CsClF2 [R-3m]
functional: DFT-r2SCAN
volume: 29.6 Å³ per atom

MgCd3Hg2S6 [P3m1], +0.8% uniaxial strain along [11-20]
functional: SevenNet-l3i5+D3(BJ) (machine-learned potential)
energy relative to the unstrained cell: 0.184 meV/atom
uniaxial stress, positive in tension: 0.294 GPa